First-principles data

| Compound | Space group | Case | Theory | Nearest-neighbor Hf-S distance (charge state +1) [Å] | Hf off-site displacement, q = +1 [Å] | Nearest-neighbor Hf-S distance (charge state -1) [Å] | Hf off-site displacement, q = -1 [Å] |
|---|---|---|---|---|---|---|---|
| stibnite diantimony trisulfide | Pnma | substitutional hafnium on the antimony site, Wyckoff 4c, CN = 5 (S), d_avg = 2.70 Å | HSE | 2.48 | 0.13 | 2.59 | 0.32 |